Calculated properties

At the PBEsol on r²SCAN+rVV10 geometries level, a wurtzite Zn0.67Mg0.33O(0001) film sandwiched between Si-terminated CoSi2(111) electrodes under short-circuit conditions (8 cation planes thick, ordered alloy with zigzag chains of the rarer cation, fluorite-type CoSi2 strained to fit the film, single domain) (remark: the same calculation in HSE06 missed its lab check; an electrode reconstructed; an interface reacted; a band edge is near the Fermi level in r2SCAN+rVV10, so carriers may spill into the film) shows an electron barrier (interface that the polarization points away from) of -0.50 eV, an electron barrier (interface that the polarization points toward) of -0.18 eV, a hole barrier (interface that the polarization points away from) of 2.11 eV and a hole barrier (interface that the polarization points toward) of 1.79 eV.

According to PBEsol on r²SCAN+rVV10 geometries, a shorted capacitor of tetragonal (P4mm) BaTiO3 (001) between Pt(001) electrodes (17 cation planes thick, ending in BaO, at -3% biaxial strain, fcc Pt strained to fit the film, abrupt single-domain model) (remark: the same calculation in HSE06 missed its lab check) has an electron barrier (interface that the polarization points away from) of 0.36 eV, an electron barrier (interface that the polarization points toward) of 0.65 eV, a hole barrier (interface that the polarization points away from) of 1.53 eV and a hole barrier (interface that the polarization points toward) of 1.24 eV.

According to spin-polarized r²SCAN+rVV10 on geometries relaxed without spin, a shorted metal-ferroelectric-metal structure of Pca2_1 Hf0.5Zr0.5O2(001) with Ti-terminated TiN(111) as top and bottom electrodes (8 cation planes thick, ordered alloy, rock-salt TiN strained to fit the film, single domain, polarization counted from cubic fluorite, with Al in place of all the outermost cations and 1/2 O removed for each outermost cation at its top interface, polarized toward the top interface) (remark: the same calculation in HSE06 missed its lab check; an interface reacted) has an electron barrier (interface that the polarization points away from) of 0.84 eV, an electron barrier (interface that the polarization points toward) of 0.57 eV, a hole barrier (interface that the polarization points away from) of 3.75 eV and a hole barrier (interface that the polarization points toward) of 4.02 eV.

According to LDA on r²SCAN+rVV10 geometries, a shorted capacitor of wurtzite Al0.67Sc0.33N (0001) on Pt(111) and under Ti(0001) (8 cation planes thick, ordered alloy with zigzag chains of the rarer cation, fcc Pt and hcp Ti strained to fit the film, single domain, polarized away from the top interface) (remark: the same calculation in HSE06 missed its lab check; an electrode reconstructed; an interface reacted) has an electron barrier (interface that the polarization points away from) of 0.83 eV, an electron barrier (interface that the polarization points toward) of 1.90 eV, a hole barrier (interface that the polarization points away from) of 2.13 eV and a hole barrier (interface that the polarization points toward) of 1.06 eV.

At the HSE06 band edges on the r²SCAN+rVV10 line-up level, a shorted capacitor of tetragonal (P4mm) KNbO3 (001) between Co-ended CoAl(001) electrodes (16 cation planes thick, ending in NbO2 below and KO above, CsCl-type CoAl strained to fit the film, abrupt single-domain model, polarized toward the top interface, reached by spontaneous reversal from the opposite polarity) (remark: this method missed its lab check; sensitive to the k-mesh; carriers spilled into the film in r2SCAN+rVV10, so barriers and fields reflect a pinned band edge, not the interface) shows an electron barrier (interface that the polarization points away from) of 0.62 eV, an electron barrier (interface that the polarization points toward) of 0.07 eV, a hole barrier (interface that the polarization points away from) of 2.28 eV and a hole barrier (interface that the polarization points toward) of 2.84 eV.

At the r²SCAN+rVV10 level, an orthorhombic (Pca2_1) HfO2(001) ferroelectric capacitor with W(110) electrodes at zero bias (8 cation planes thick, bcc W strained to fit the film, abrupt single-domain model, polarization counted from cubic fluorite, with 1/2 O removed for each outermost cation at its top interface, polarized toward the top interface) (remark: the same calculation in HSE06 missed its lab check) shows an electron barrier (interface that the polarization points away from) of 1.74 eV, an electron barrier (interface that the polarization points toward) of 1.49 eV, a hole barrier (interface that the polarization points away from) of 3.22 eV and a hole barrier (interface that the polarization points toward) of 3.46 eV.

According to PBEsol with a finer k-mesh on r²SCAN+rVV10 geometries, ferroelectric orthorhombic (Pca2_1) Hf0.5Zr0.5O2(001) sandwiched between RuAl(110) electrodes under short-circuit conditions (8 cation planes thick, ordered alloy, CsCl-type RuAl strained to fit the film, abrupt single-domain model, polarization counted from cubic fluorite, with 1/2 O removed and 1/2 N added for each outermost cation at its top interface, polarized away from the top interface) (remark: the same calculation in HSE06 missed its lab check) has an electron barrier (interface that the polarization points away from) of 1.42 eV, an electron barrier (interface that the polarization points toward) of 1.42 eV, a hole barrier (interface that the polarization points away from) of 2.62 eV and a hole barrier (interface that the polarization points toward) of 2.62 eV.

According to LDA on r²SCAN+rVV10 geometries, a slab of hexagonal wurtzite Al0.67Sc0.33N(0001) in contact on both sides with the (0001) surface of short-circuited ruthenium electrodes (8 cation planes thick, ordered alloy with zigzag chains of the rarer cation, hcp Ru strained to fit the film, abrupt single-domain model, with 1 N added for each outermost cation at its top interface, polarized toward the top interface) (remark: the same calculation in HSE06 missed its lab check) has an electron barrier (interface that the polarization points away from) of 1.21 eV, an electron barrier (interface that the polarization points toward) of 1.62 eV, a hole barrier (interface that the polarization points away from) of 1.63 eV and a hole barrier (interface that the polarization points toward) of 1.22 eV.

At the PBEsol with a finer k-mesh on r²SCAN+rVV10 geometries level, an orthorhombic (Pca2_1) HfO2(001) ferroelectric capacitor with Cr(110) electrodes at zero bias (8 cation planes thick, bcc Cr strained to fit the film, abrupt single-domain model, polarization counted from cubic fluorite) (remark: the same calculation in HSE06 missed its lab check; the electrode is strained by up to 5.4%; sensitive to spin) shows an electron barrier (interface that the polarization points away from) of 1.41 eV, an electron barrier (interface that the polarization points toward) of 1.57 eV, a hole barrier (interface that the polarization points away from) of 2.98 eV and a hole barrier (interface that the polarization points toward) of 2.82 eV.